With DFT-LDA, we obtain for a (010)-oriented surface of Au3In2Bi (Cmcm, No. 63) (11.5 Å film) an electron work function of 4.2 eV.

With r2SCAN+D4, we obtain for a copper-for-gallium substitution in orthorhombic perovskite lanthanum gallium oxide (1 in 8) a total magnetic moment per cell of 2 μB and a highest spin moment of any atom of 1.018 μB.

Calculations on RaAgSF (P4/nmm) with DFT (PBEsol) yield an atomic volume of 21 Å³/atom.

Calculations on LaRhPdGa2 (P4/nmm, No. 129) with r2SCAN meta-GGA yield a N(E) within ~0.4 eV of E_F of 0.509 states/eV per atom.

Experiment gives undoped BaSi2 (Pnma) a band gap of 1.3 eV. With HSE06 hybrid DFT, we obtain for a ruthenium-for-silicon substitution (site 2 of 3) in orthorhombic barium silicide (1 in 16) a computed largest E_g near the Fermi energy of 0.330 eV and a computed gap between the highest occupied and lowest unoccupied levels of 0.330 eV.

Calculations on a (100)-oriented surface of CaMnF6 (C2/m, No. 12) (7.8 Å film) with r2SCAN meta-GGA yield a surface energy of 0.3 J m⁻².

With r2SCAN meta-GGA, we obtain for the (100) surface of HfRhNiZn (I-4m2) (4.0 Å film) an average distance from each atom to its closest neighbor of 2.523 Å, a film thickness t from the outermost nuclear positions of 2.150 Å and a separation of the closest pair of atoms of 2.503 Å.

With DFT (PBEsol), we obtain for Ga7AlN6P2 (P3m1) a N(E) within ~0.4 eV of E_F of 0.072 states/eV per atom.

With r2SCAN meta-GGA, we obtain for a neutral gold interstitial in Sr2Au3Ga6 (P31m, No. 157) (33-atom cell, from the pure elements) a formation energy of 0.5 eV.

Calculations on a two-dimensional structure of SbSe (C2/m, No. 12) (1 layer) with rev-vdW-DF2 yield a formation energy per atom of 0.0 eV/atom.

Calculations on CoPt2Ni9 (P-3m1, No. 164) with MACE-MPA-0 (machine-learned potential) yield a bulk modulus of 218 GPa.

Calculations on Ti4Nb2Ni9 (Cm, No. 8) with r2SCAN meta-GGA yield a formation energy per atom of -0.3 eV/atom.

Calculations on hexagonal trisodium phosphide (P63/mmc, No. 194) with HSEsol yield a computed band gap of 1.1 eV.

Calculations on Zn2InAl2 (I4/mmm) with r2SCAN meta-GGA yield an atomic volume of 18 Å³/atom.

With r2SCAN+SOC, we obtain for a zinc-for-silver substitution (next to 9 Ag and 1 Sc) in ScAg5 (P4/mmm, No. 123) (1 in 20) (remark: doubtful: it includes the strain energy of another functional's geometry) a substitution energy of -0.1 eV.

With GW (G₀W₀@PBEsol), we obtain for a (010)-oriented surface of In2GaP2Sb (Cm, No. 8) (8.4 Å film) a computed lowest direct band-gap energy E_dir of 1.908 eV.

With PET-OMAD-S (machine-learned potential), we obtain for a silicon-for-gallium substitution in ScZn2Ga2 (I4/mmm, No. 139) (1 in 10) a substitution energy of 0.1 eV.

Calculations on Ca2YZn3 (P4/mmm, No. 123) with DFT-LDA yield a N(E) within ~0.2 eV of E_F of 0.741 states/eV per atom.

Calculations on FePt2Ni (I-4m2, No. 119) with r2SCAN meta-GGA yield a N(E) within ~0.2 eV of E_F of 0.770 states/eV per atom, a ⟨v_F⟩ of 3.183 10⁵ m/s, a spin polarization near the Fermi level of -56.87 % and a highest spin moment of any atom of 3.394 μB.

Calculations on ScIn3GaN5 (R3m) with DFT (PBEsol) yield a lowest optical phonon frequency at Γ (imaginary shown as negative) of 50.11 cm-1.

With HSE06 hybrid DFT, we obtain for PbCdSn2Se2S2 (C2/m, No. 12) a computed band gap of 0.7 eV.

Calculations on PdAu3 (Pmm2, No. 25) with r2SCAN meta-GGA yield a lattice parameter a of 2.887 Å, a lattice constant b of 4.773 Å and a c-axis length of 4.895 Å.

Calculations on a neutral Ir-on-Ni antisite (next to 4 Co, 4 Ir and 4 Ni) in MoIrCo3Ni3 (P-4m2) (32-atom cell) with r2SCAN+rVV10 yield a N(E) within ~0.4 eV of E_F of 0.956 states/eV per atom, a spin polarization near the Fermi level of -8.67 %, a total magnetic moment per cell of 26.06 μB and a highest spin moment of any atom of 1.792 μB.

With rVV10, we obtain for a two-dimensional structure of CuNb2Se6 (C2/m, No. 12) (1 layer) a cleavage energy E_cl of 0.4 J m⁻².